Calculated properties

compound; space group; theory; result
Cs2KPtO2; Pnnm; r²SCAN+rVV10; "Pt spin moment magnitude (with SOC) 0.33 μ_B; O spin moment magnitude (with SOC) 0.16 μ_B; net spin magnetisation including spin-orbit coupling 0.80 μB per formula unit"
Ti2VAl; Cmcm; r²SCAN; cell volume per atom 16 Å³/atom
Hf₄IrCu; P4/mmm; r²SCAN; "shear elastic modulus 62.3 GPa; tensile modulus 164 GPa; negative ratio of transverse to axial strain 0.31; D_calc 14.3 g/cc; bulk modulus under hydrostatic loading 146 GPa; A_U 0.30"
TaOBr₂Cl; C2/m; r²SCAN+rVV10; "effective mass of electrons along the crystallographic b axis 1.5 mₑ; electron effective mass m_e* at 19° from the (001) normal 4.9 mₑ; electron effective mass at 19° from the a axis 10 mₑ"
LaSn₂Sb; P4/mmm; r²SCAN+rVV10; "imaginary part of the dielectric constant due to interband transitions at 0.5 eV 75; imaginary part of the dielectric constant due to interband transitions at 0.75 eV 45; imaginary part of the dielectric constant due to interband transitions at 1 eV 30; imaginary part of the dielectric constant due to interband transitions at 1.25 eV 27; imaginary part of the dielectric constant due to interband transitions at 1.5 eV 24; imaginary part of the dielectric constant due to interband transitions at 2 eV 19"
AuGaSe2; I-42m; HSE; "theoretical lowest direct bandgap 2.27 eV; theoretical energy gap including spin-orbit interaction 2.09 eV; theoretical minimum direct band gap with spin-orbit coupling 2.25 eV"
Sr4Ir2Ga3; C2/m; r²SCAN; "shear elastic modulus 24.3 GPa; tensile modulus 61.6 GPa; negative ratio of transverse to axial strain 0.27; D_calc 6.53 g/cc; bulk modulus under hydrostatic loading 42.9 GPa; A_U 0.83"
RaCrP₂O₇; P-1; r²SCAN+U shifted to the HSE06 gap; "zero-frequency electronic refractive index 1.66; ε_∞ 2.77; refractive index at 589 nm 1.68; long-wavelength refractive-index anisotropy 0.020; refractive-index anisotropy at 589 nm 0.021; Abbe number 76"
Sr₂AuSi₂; C2/m; r²SCAN; theoretical energy gap including spin-orbit interaction 0.00 eV
LaYSi₂; Amm2; r²SCAN; "single-crystal elastic constant C44 48.2 GPa; single-crystal elastic constant C55 41.5 GPa; single-crystal elastic constant C66 84.2 GPa"
Mg₂PdAu₄Zn; P4/mmm; r²SCAN; "number of electrons in occupied 4d states per Pd atom 9.6; band center ε_4d − E_F of occupied Pd states -2.54 eV; number of electrons in occupied 5d states per Au atom 9.8; band center ε_5d − E_F of occupied Au states -4.94 eV; number of electrons in occupied 3d states per Zn atom 10; band center ε_3d − E_F of occupied Zn states -7.85 eV"
Cs₃AcBi₂Te₆; C2/m; r²SCAN+rVV10; "number of electrons in occupied 5f states per Ac atom 0.4; centre of gravity of the occupied Ac 5f states with respect to the top of the valence band -2.31 eV; number of electrons in occupied 5s states per Te atom 1.8; centre of gravity of the occupied Te 5s states with respect to the top of the valence band -9.58 eV; number of electrons in occupied 5p states per Te atom 4.7; centre of gravity of the occupied Te 5p states with respect to the top of the valence band -1.02 eV"
HfPd₃In₂; Cmmm; r²SCAN; "mean Bader effective charge Q_B of Hf 1.79 e; mean Bader effective charge Q_B of Pd -0.89 e; mean Bader effective charge Q_B of In 0.44 e"
Tl₆MnTaS₈; P-43m; r²SCAN+rVV10; "m*_DOS (electrons) 1.0 mₑ; effective density of states for electrons at room temperature 2.6e+19 cm^-3; CB1–CB2 separation within the CBM spin channel 0.00 eV; E_CBM(opposite spin) − E_CBM 0.74 eV; hole effective mass m_h* 0.25 mₑ; density of states effective mass of holes 0.51 mₑ"
Ag5In6; C2/m; r²SCAN; "distance between nearest silver atoms 2.89 Å; d_NN(Ag–In) 2.89 Å"
Ni₅Pt₄; C2/m; HSE; theoretical band gap 0.0 eV